am-SiO2 with a surface OH concentration of 4.1 per nm², Cl atom (in Cl2Sn; bonded to Sn; one of 2 alike) of the adsorbed product of the step O-H* + O-SnCl3* → (O)2SnCl2* + HCl (earlier: SnCl4 binds at O-H and loses Cl as HCl), θ = 0.69 nm⁻² by HSE06 ΔSCF on r²SCAN+rVV10 geometries (remark: not checked against measurements; one small patch, and a learned potential made the glass; the surface is metastable, as it has a lower form; the product may have lower forms) → Cl 2p3/2 binding energy shift relative to Cl bonded to Sn in gas-phase SnCl4 -0.59 eV
aqueous HF plus HCl cleavage of the Si-O bond at Si(OH)2-O in the strained SiO2 ring model Si(OH)2O(SiH2O), associative route in 1 M pre-associated etchant with 3 extra explicit solvent waters by LC-ωPBE-D3(BJ)/SMD//B3LYP-D4 (remark: this method missed its lab check) → G_rel of the reactant complex (RC) at 25 °C, with the infinitely separated reactants set to zero 16.7 kJ mol⁻¹, activation free energy from the separated reactants to the first transition state (Si–F bond formation) at 25 °C 31.3 kJ mol⁻¹, ΔGPC relative to isolated reactants (T = 25 °C) -102.6 kJ mol⁻¹
pristine (100) face of TiN, ordered monolayer of the alcohol C10H5F17O (R-OH → RO* + ½ H2, R = 1H,1H,2H,2H-perfluorodecyl) by BEEF-vdW on rev-vdW-DF2 geometries (remark: not checked against measurements; a small difference, which magnifies errors) → differential reaction energy per molecule from 2.80 to 3.20 molecules/nm² (negative = favorable) -1.7 eV, differential reaction energy per molecule from 3.20 to 3.74 molecules/nm² (negative = favorable) -2.8 eV
amorphous GaZnO_x (Ga/Zn = 1/5), Ga atom (neighbours O at 1.83, 1.84 and 1.86 Å; H at 1.60 Å; nearest metal Zn at 2.89 Å; 1.6 Å from the defect) at an O vacancy holding one H (charge +1; as H on metal; the missing O was bonded to 1 Ga and 3 Zn; nearest metals Ga at 1.8 Å, Zn at 2.0 Å, Zn at 2.5 Å, Zn at 2.7 Å and Ga at 3.2 Å) by DFT-r2SCAN (remark: not checked against measurements; a learned potential made the glass; without the cell's charged background, about 0.2 eV higher per unit of positive charge; with the core hole its sign may differ) → initial-state ΔBE(Ga 1s) vs. the Ga mean in the defect-free film 0.56 eV, initial-state Ga 1s core-level shift (CLS) from the same atom's binding energy in the pristine structure 0.33 eV
C(ads) on the Al-terminated (110) face of Al3Ti, 1.4 × 10¹⁴ C atoms/cm², lowest-energy position by rev-vdW-DF2 → maximal displacement magnitude among host atoms 0.21 angstrom, host strain energy E_strain 0.27 eV
wurtzite AlN (space group P63mc), B on Al's site next to Ga on Al's site, charge +1, spin 1/2, about C1 symmetry, nucleus: N with 3 Al at 1.88 to 1.90 Å, with the most spin by PBEsol on HSE06 geometries → isotropic hyperfine parameter A_iso of ¹⁴N 17.8 MHz, ¹⁴N dipolar HFCC A_dip (A∥ = A_iso + 2A_dip) 31.2 MHz, e²Qq/h (¹⁴N) 5.02 MHz, net spin within the atom's Voronoi cell 0.689 electrons
magnesium oxide, Ti atom occupying a Mg lattice site neighboring a B atom occupying a Mg lattice site (Ti_{Mg}–B_{Mg}), charge -1, spin 1, about Cs symmetry, nucleus: B with 1 O at 1.35 Å, 1 Ti at 2.17 Å and 2 Mg at 2.51 Å, part of the defect, 2.17 Å from the atom with the most spin by DFT-HSE06 (remark: in a test radical the isotropic part was over 25% off the all-electron value) → principal ¹¹B hyperfine coupling constant of smallest magnitude 82.0 MHz, intermediate-magnitude principal value of the ¹¹B hyperfine tensor 92.0 MHz, largest-magnitude principal value of A(¹¹B) 129 MHz, core polarisation term of the ¹¹B isotropic HFCC -10.8 MHz
H interstitial near the amorphous La2O3/amorphous HfO2 interface, z = 3.8 Å into a-HfO2 (z = 0 at interface 1), nearest bonded atoms 1 O at q = +1, 2 Hf and 2 La at q = -1 by DFT-HSE06 (remark: one site in one model) → net spin moment, q = 0 1 Bohr magnetons, H–Hf bond length, the shortest bond of the H atom, in charge state 0 2.125 angstrom, IAO charge on the hydrogen atom (q = 0) 0.00 e, Hirshfeld spin moment of the O atom carrying the most spin, charge state 0 0.29 Bohr magnetons
Si4O5N2/Si(001), Si dangling bond (backed by three Si, a model of the Pb1 centre) near the interface, 1.0 Å into the Si from interface 2, total charge 0, reaction: Si• + H2 → Si-H + H by HISS (remark: one path at one site in one model; the same calculation in HSE06 missed its lab check) → reaction energy referenced to isolated reactants, with the products fully separated 1.12 eV
Mo((CH3)3CN)2Cl2(ads) → Mo((CH3)3CN)2Cl(ads) + Cl(ads) on the Mo(110) surface precovered with 11.4 Si atoms per nm², 1.75 nm² surface supercell by harmonic transition-state theory on rev-vdW-DF2 (remark: this method missed its lab check on clean surfaces' barriers; the surface itself rearranges; may be too fast, as any rise to the separated fragments isn't counted) → log10 of the reactive uptake coefficient per gas-surface collision at T = 300 °C 0.0
β-Si3N4 (space group P63/m), Re on Si's site, charge +1, spin 1, about Cs symmetry, nucleus: Si with 4 N at 1.71 to 1.76 Å, 2.93 Å from the atom with the most spin by DFT-HSE06 → net spin within the atom's Voronoi cell 0.012 electrons, l = 0 projected spin population in the atom's PAW sphere 0.005 electrons, l = 1 component of the spin population in the atom's PAW sphere 0.006 electrons, d-projected spin magnetization within the atom's PAW sphere 0.003 electrons
Nb adatom on W(211) by RPBE (remark: the same calculation in r2SCAN+rVV10 missed its lab check on metal adatoms) → adatom binding energy relative to the free atom (negative = bound) -6.518 eV
Langmuir–Hinshelwood reaction between Hf(CH3)2* and H* giving Hf(CH3)* and CH4* on Si-terminated HfSi(210) (axis convention b < c < a) by harmonic transition-state theory on optB88-vdW//rev-vdW-DF2 (remark: the same calculation in rev-vdW-DF2 missed its lab check on barriers; the saddle is only one stage's, and another may be higher; DFT didn't follow the whole path) → log₁₀(k_−1/s⁻¹), reverse step, per site with θ = 1 for each reacting adsorbate, T = 300 °C 8.0
amorphous In-Ga-Zn oxide (In:Ga:Zn = 2:1:3), Zn atom (bonded to 4 O; 3.56 Å from the defect) at an O vacancy holding two H (charge 0; as two H on metals; the missing O was bonded to 1 Ga and 3 Zn; nearest metals Zn at 1.9 Å, Zn at 2.0 Å, Zn at 2.5 Å, Ga at 3.2 Å and Zn at 3.3 Å) by DFT-r2SCAN (remark: not checked against measurements; a learned potential made the glass; with the core hole its sign may differ) → initial-state ΔBE(Zn 1s) vs. the Zn mean in the defect-free film -0.26 eV, initial-state Zn 1s core-level shift (CLS) from the same atom's binding energy in the pristine structure 0.12 eV
O vacancy near the interface of SiO2 on the polar faces of 4H-SiC, in a-SiO2 5.0 Å from interface 1, the Si-face 4H-SiC(0001)/a-SiO2 interface by DFT-r2SCAN (remark: one site in one model; shallow levels aren't counted) → stable net charge throughout the forbidden gap of the 4H polytype of SiC 0.00 e
diffusion of the interstitial H in bulk tetragonal MoSi2 by DFT-PBEsol (remark: the same calculation in r2SCAN missed its lab check) → Em 0.42 eV